Simulation summary

crystal & space group & system & method & remark & result \\
\hline
DB_In (back bonds to 2 P + 1 O) near the Al$_2$O$_3$/InP interface on the In-terminated (001) face of InP & - & 0.4 Å into the InP from interface 2, the lower cation-terminated (001) face of InP against Al2O3, total charge 0, reaction: In• + H2O → In-OH + H & r2SCAN+rVV10 & one path at one site in one model; the released atom ends up bonded, not free; not checked against measurements & transition-state energy, E$_{TS}$, with the bare neutral dangling bond and H$_2$O in the gas phase as the energy zero 0.51 eV \\
SiH3(NMe2) adsorbed on amorphous InGaZnO4 with 6.9 OH per nm² & - & non-dissociative adsorption, θ = 0.86 nm⁻² & HSE06-D3//r2SCAN+rVV10 & not checked against measurements; partly dissociated, with a bond stretched by over 18%; one small patch, and a learned potential made the glass; the surface is metastable, as it has a lower form & E$_{ads}$ (negative for stable adsorption) -1.29 eV \\
the reaction cyclo[CH2CH2CH2CH2CH2CH2]* → cyclo[CH2CH2CH2CH2CH2CH]* + H* on Ir(111) & - & - & r2SCAN+rVV10//rev-vdW-DF2 & the same calculation in rev-vdW-DF2 missed its lab check & activation energy from the adsorbed reactant 0.58 eV; apparent activation energy relative to the gas-phase reactant -0.33 eV \\
3C-SiC & F-43m & Zr on C's site, charge +2, Zr relaxed off the site, like an interstitial beside a vacancy, no free-carrier scattering, 1e20 defects/cm³ & PBEsol (partly with r2SCAN force constants) + T-matrix and Boltzmann transport & the same calculation in r2SCAN missed its lab check on dopants that give free carriers; the defect's scattering is probably a little low; may not be converged in the phonon mesh; from a small supercell, whose images affect the defect strongly & lattice thermal conductivity suppression (1 − κ$_L$/κ$_L$,0) at 300 K 71 %; increase in inverse thermal conductivity at 300 K 5.0 m K/kW \\
(111)-oriented CoSi$_2$ with a bare surface ending in the atomic planes Si, Co, Si & - & O atom (in OH; bonded to H, and to Si of the surface; accepting an H bond from O) of reacted H2O2 (split into OH (on Si) and OH (on Co and Si)), 0.91 nm⁻² coverage & RPBE ΔSCF on r2SCAN+rVV10 geometries & its lab check passed, but had no case like this; other products may be lower & E$_B$(O 1s) (E$_F$ = 0, calibrated to one experimental line) 531.58 eV \\
NaCl-type tin monoarsenide & - & after r2SCAN structural relaxation & HSE06 + Boltzmann transport with a constant mean free path & the same calculation in r2SCAN missed its lab check & 1/(e·abs(mean R$_H$)) at 295 K 2.42 ×10²² cm⁻³; Hall mobility at 295 K divided by the mean free path in nm 2.68 cm²/(V s) \\
cluster of 6 Al atoms on a WS$_2$ monolayer & - & lowest-energy geometry found, no chemical reaction with the support & HSE06+D3(BJ)//r2SCAN+rVV10 & the same calculation in r2SCAN+rVV10 missed its lab check; a larger cell may hold a lower, longer shape & mean adsorption energy per atom relative to free atoms (positive = exothermic) 2.34 eV; energy required to break up into separate 4- and 2-atom clusters on the surface 2.42 eV \\
bare TiN(100) surface & - & N atom (bonded to 2 C and Zr, and to Ti of the surface; N-C 1.46 to 1.47 Å, N-Zr 2.33 Å, N-surface Ti 2.26 Å; one of 2 alike) of intact adsorbed ZrCp(NMe2)3, 0.86 nm⁻² coverage & PBEsol ΔSCF on r2SCAN+rVV10 geometries & not checked against measurements; the hole is probably overscreened in this small cell & N 1s CLS vs. N bonded to 2 C and Zr in gaseous tris(dimethylamido)cyclopentadienylzirconium(IV), aligned to the vacuum level by adding the adsorbate-free slab's work function -1.10 eV \\
P6_3mc GaN with a substitutional Cd_Ga concentration of 9.2×10²⁰ cm⁻³ (2.08% of Ga sites) & - & periodic dopants in charge state q = 0, undoped lattice parameters from r2SCAN, w/o SOC & r2SCAN & the same calculation in HSE06 missed its lab check & band-filling shift of the absorption edge for as many holes in the rigid bands of the dopant-free host 0.229 eV; hole optical mass from rigid-band filling of the pure host to the same carrier concentration 1.46 m_0; unscreened plasmon energy of the undoped host at matched hole density in the rigid-band approximation (RBA) 0.931 eV \\
TaF$_2$⁺ + OH⁻ channel in the electron-impact ion-pair dissociation of gas-phase TaF$_2$(OH) & - & - & PBE0-D3(BJ)//ωB97X-D3(BJ) & not checked against measurements & thermodynamic energy threshold E$_{thr}$ at 0 K 11.84 eV \\
AlN(0001) with 75% of the surface Al atoms bearing NH$_2$ and 25% bearing NH$_3$ & - & dichlorobis(cyclopentadienyl)hafnium adsorbed, slab cell with a surface area of 1.00 nm² & r2SCAN+rVV10 & the polar slab has an unscreened field & shift in the slab cell's dipole moment caused by adsorption (positive end towards vacuum counted as positive) -0.28 e Å; vibrational zero-point term in the adsorption energy 0.01 eV; harmonic adsorption entropy at 250 °C and 1 bar -185 J/(mol K) \\
clean Ru(0001) surface & - & surface Ru atom (bonded to 9 Ru, and to Si of the adsorbate; 0.1 Å above the adsorbate-free surface's top heavy atom; one of 2 alike) beside the adsorbed product of the step SiMe3* → SiMe2* + Me* (earlier: SiMe3(NMe2) dissociates at its bond to NMe2), 0.99 nm⁻² coverage & RPBE ΔSCF on r2SCAN+rVV10 geometries & its lab check passed, but had no case like this; the product may have lower forms & E$_B$(Ru 3d5/2) (E$_F$ = 0, calibrated to one experimental line) 279.56 eV; ΔBE(Ru 3d5/2) vs. the substrate peak -0.43 eV \\
gaseous Zr(OiPr) & - & name: isopropoxozirconium & B2GP-PLYP-D3(BJ)//ωB97X-D3(BJ) & not checked against measurements; spin-contaminated & vertical IP 5.82 eV; adiabatic ionization energy (AIE) 5.76 eV; E(neutral) − E(anion) with both at the neutral equilibrium geometry 0.09 eV; adiabatic electron affinity (EA_a) 0.22 eV; vertical detachment energy (VDE) of the anion 0.38 eV \\
aqueous oxidation of the Ge-H bond of GeH(GeH3)2-H (a cluster model of germanium) by peracetic acid with HF & - & 1 mol dm⁻³ preassociated etchant, 3 further water molecules treated explicitly, oxidation in one elementary step & ωB97M-V/SMD//B3LYP-D4 & this method missed its lab check & ΔE$_{elec}$ of the reactant complex vs. separated reactants -34.3 kJ/mol; E$_{el}$(product complex) − E$_{el}$(separated reactants) -398.0 kJ/mol \\
nitrogen–rubidium neutral-atom pair in isolation & - & lowest electronic state found, head-on collision, vs. center-of-mass energy & scalar-relativistic MP2 & not checked against measurements & distance of closest approach at 1 eV 1.879 Å; distance of closest approach at 3 eV 1.585 Å; distance of closest approach at 10 eV 1.294 Å; distance of closest approach at 30 eV 1.071 Å; distance of closest approach at 100 eV 0.839 Å; distance of closest approach at 300 eV 0.621 Å \\
Si0.5Ge0.5(100)-(2×1), with one H on each dimer atom & - & etch step (*Ge)2(*GeH)SiH + H2O2(g) → (*Ge)2SiH(OH) + *GeH(OH) (H2O2 breaking the Si-Ge dimer bond), at a site where one Si atom starts bonded to H at 1.49, Ge at 2.38, Ge at 2.39, Ge at 2.44 Å, 1.22 nm² cell & r2SCAN+rVV10 & one random arrangement of the alloy & zero-point energy correction to the reaction energy, from separated reactants to product 0.06 eV \\